Within harmonic transition-state theory on rev-vdW-DF2, c-[C(C(CH)(CH3))CHCHC(CH2)CHCH]* + O* → c-[C(C(C)(CH3))CHCHC(CH2)CHCH]* + OH* on Ru(0001) (remark: this method missed its lab check on barriers) is found to have a log10 of the forward rate coefficient in s⁻¹ per surface site at 200 °C, for unit coverages of the reactants of -0.9, a log10 of the forward rate coefficient in s⁻¹ per surface site at 300 °C, for unit coverages of the reactants of 1.6, a log10 of the forward rate coefficient in s⁻¹ per surface site at 400 °C, for unit coverages of the reactants of 3.4 and a log10 of the reverse reaction rate per site in s⁻¹ at unit coverages and 300 °C of 4.8.